First-principles data

Si2N2O (Cmc21), -0.5% biaxial strain in the (001) plane by PBE → calculated smallest direct gap 5.002 eV
FeCoNi (Imm2, No. 44) by MEAM (force field) → volume 11.4 Å³ per atom